First-principles data

* MoSSe (#58), 2D form, 3L: HISS+SOC computed E_g^dir 2.007 eV, m_h* (harmonic average over directions) 0.971 m0
* RbK₄F₅ (#12): DFT-HSE06 computed E_g^dir 7.972 eV
* CsBrF₆ (caesium hexafluorobromate) (#166), (112̄0) surface, d_slab = 8.6 Å: r2SCAN-L computed E_g^dir 3.386 eV
* Zr₂Pt₂AlBi (#122), (110) surface, d_slab = 11.2 Å: DFT-HSE06 (remark: doubtful: the gap is so narrow that the bands may be crossed or inverted) computed E_g^dir 0.216 eV
* BaCdOPo (#186), (112̄0) surface, d_slab = 11.1 Å: DFT-r2SCAN computed E_g^dir 1.911 eV
* Hf2S3Se (Pm), sheet, 2 layers: HISS+SOC computed E_g^dir 2.000 eV, m_h* (harmonic average over directions) 0.242 m0
* CsClF (#139), (110) surface, d_slab = 6.0 Å: HISS computed E_g^dir 5.881 eV
* hexagonal LaH₃O₃: evGW0@r2SCAN computed E_g^dir 6.062 eV